Bi₂MgO₅ [Pbca] / G₀W₀@r2SCAN / electron energy at the onset of rapid impact ionization from G0W0 6.48 eV / computed G0W0 band gap used for the impact ionization rates 2.00 eV / G0W0 onset of fast hole-initiated impact ionisation 4.1 eV / hot-electron lifetime 15 eV above the conduction band edge (G0W0) 1.53 fs
AsGeIn [Imm2] / r2SCAN+rVV10 (remark: without scattering by electrons) / lattice thermal conductivity along the a axis at 300 K from the Boltzmann transport equation with r2SCAN 17.43 W/(m K) / b-axis lattice thermal conductivity at 300 K from the Boltzmann transport equation with r2SCAN 14.05 W/(m K) / lattice thermal conductivity along the c axis at 300 K (BTE, r2SCAN) 15.47 W/(m K) / average lattice thermal conductivity κ_L at 300 K without isotope scattering (Boltzmann transport equation, r2SCAN) 15.85 W/(m K) / maximum directional lattice thermal conductivity at 300 K from the Boltzmann transport equation with r2SCAN 17.43 W/(m K)
O₈Si₃Zn₂ [P4₃32] / G₀W₀@r2SCAN / N_v*K* (holes, G_0W_0) 5.6 / hole mass m_h at the G_0W_0 level (min. over directions) 3.04 m0 / G0W0 hole effective mass along the heaviest direction 3.04 m0 / assured hole complexity factor (G0W0) 5.6 / assured valence-band density of states effective mass in the G0W0 approximation 8.47 m0
urea (CH₄ON₂) [P-42₁m] / r2SCAN+rVV10 / net magnetic moment μ 0.0 μB per atom